Calculations on AgCuGa [R3m] with PET-OMAD-S (machine-learned potential) yield a ΔH$_{f}$ of 0.0 eV atom⁻¹.

With LDA, we obtain for GeHf$_{2}$N$_{4}$ [P2$_{1}$/m] (remark: doubtful) a m$_{h}$* (harmonic average over directions) of 1.269 m0.

Calculations on Y$_{3}$TaO$_{7}$ [Cmme] with r²SCAN yield a calculated electronic band gap of 2.5 eV.

Calculations on Ti$_{3}$PtSi$_{4}$ [Pm] (+1% uniaxial strain parallel to [010]) with PET-OMat-S (machine-learned potential) yield a strain energy of 0.630 meV atom⁻¹ and a uniaxial stress σ (positive in tension) of 1.104 GPa.